formula  system  theory  remark  common logarithm of the forward reaction rate coefficient (per second, from the adsorbed state) at 250 °C
(101) face of α-cristobalite (SiO$_{2}$) bearing 4.9 silicon–hydrogen bonds per square nanometer  reaction Si-H* + Ru(tmm)(CO)3 → Si-Ru(CO)3(tmm·H)* (Ru(tmm)(CO)3 = tricarbonyl(trimethylenemethane)ruthenium), 1.63 nm² slab cell, gas phase at 10 Pa  transition-state theory on optB88-vdW//r2SCAN+rVV10  r2SCAN+rVV10 missed its lab check on sticking probabilities; with estimated vibrations  -10.3